When orthorhombic Cu2LiKBr4 [I222, no. 23] is calculated with DFT-PBEsol, the heat of formation is -1.02 eV/atom.
We ran TM on tetragonal WLaN2 [P4/mmm, no. 123] and found that its heat of formation is -1.09 eV/atom.
When tetragonal AlLuY2O [P4/mmm, no. 123] is calculated with DFT-PBEsol, the heat of formation is -1.42 eV/atom.
When hexagonal InAg5 [P-6m2, no. 187] is calculated with optB86b-vdW, the heat of formation is 0.03 eV/atom.